Simulation summary

Ag3In (space group P-3m1), neutral Ag-on-In antisite, 36-atom cell, Ag-rich
functional: GGA-PBEsol
formation energy: -0.15 eV

Cd₃ZnTe₂Se₂ (space group Cmm2), Vac_Zn×, 32-atom cell
functional: GGA-PBE
average outward breathing displacement of the defect's nearest neighbours: -0.117 Å
maximum host-atom displacement: 0.260 Å

GaBP₂ (space group P3m1)
functional: PBE+D3(BJ)
calculated E_g (direct): 0.961 eV

CsK (space group Pm3̄m)
functional: PET-OMAD-S (machine-learned potential)
average volume per atom: 88.4 Å3/atom

WMoTe₄ (space group Cm)
functional: BLYP
hole effective mass (harmonic mean over directions): 1.369 m_e

TaNbAsP (space group Imm2)
functional: GGA-PBEsol
N(E) within ~0.2 eV of E_F: 0.148 states/eV per atom

Mg₃ZnI₈ (space group P3̄m1)
functional: PET-MAD-S 1.6+D3(BJ) (machine-learned potential)
elastic constant C44: 6.26 GPa
highest Gamma-point phonon wavenumber of the calculated cell: 267.6 cm-1
ΔH_mix relative to MgI₂ (P3̄m1) and ZnI₂ (P3̄m1): 2.294 meV per atom
Poisson's ratio (Voigt–Reuss–Hill average): 0.240

BaSr₂Cl₆ (space group P6̄)
functional: PBE+D4
CBM effective mass: 0.56 m_e